Computed values

We ran hybrid DFT (HSE06) on interstitial O in hexagonal La2O3 [P-3m1] (charge -1, spin 1/2, about C2h symmetry, nucleus: La with 7 O at 2.27 to 2.80 Å, 4.89 Å from the atom with the most spin, mean of 4 alike) (remark: this charge is never the stable one; the isotropic part lacks core polarization) and found that its isotropic part of the ¹³⁹La hyperfine tensor is 2.40 MHz and its anisotropic HF constant b of ¹³⁹La (defined by A∥ = a + 2b) is 0.59 MHz.